{"formula": "La2Pt2Ga", "sg": "C2/c", "xc": "DFT-r2SCAN", "reflectance at 450 nm [%]": 42, "reflectance at 550 nm [%]": 51, "reflectance at 633 nm [%]": 60, "reflectance at 650 nm [%]": 60}
{"formula": "AsGePd2", "sg": "Pmc2_1, #26", "xc": "DFT-r2SCAN", "reflectance at 450 nm [%]": 51, "reflectance at 550 nm [%]": 55, "reflectance at 633 nm [%]": 57, "reflectance at 650 nm [%]": 57}
{"formula": "Zr2PSe2", "sg": "R-3m", "xc": "r2SCAN+rVV10", "reflectance at 450 nm [%]": 35, "reflectance at 550 nm [%]": 31, "reflectance at 633 nm [%]": 35, "reflectance at 650 nm [%]": 35}
{"formula": "AuIr3Sn4Sr2", "sg": "P-4m2, #115", "xc": "DFT-r2SCAN", "reflectance at 450 nm [%]": 49, "reflectance at 550 nm [%]": 56, "reflectance at 633 nm [%]": 55, "reflectance at 650 nm [%]": 56}